Simulation summary

β-Si3N4(0001) slab capped with 6.0 NH2/nm² and 6.0 NH/nm², etch step (*N)2(*NH)TiF + HF(g) + H2O(g) → (*N)2TiF2···*NH2 + H2O(g) (HF adding across the Ti-N back bond (to *NH), with H2O as the proton's relay; Ti in place of the reacting Si atom), 1.50 nm² cell / RPBE//r2SCAN+rVV10 (remark: not checked against measurements) / co-adsorption energy of both molecules before reaction (negative if bound) -0.68 eV
hydroxylated α-quartz SiO2(0001) (9.7 geminal silanols/nm²), etch step (*O)SiF3 + HF(g) + MeOH(g) → *OH + CH3OH(g) + SiF4(g) (HF breaking the last Si-O back bond, with MeOH as the proton's relay; once the site has reacted with 1 HF), 1.44 nm² cell / HSE06-D3(BJ)//r2SCAN+rVV10 with a CCSD(T) cluster correction (remark: not checked against measurements) / co-adsorption energy of both molecules before reaction (negative if bound) -1.24 eV / reaction energy (from the separated reactants to the separated products) -0.24 eV / reaction energy (from the separated reactants to the adsorbed products, before desorption) -0.76 eV / desorption energy of both gaseous products 0.52 eV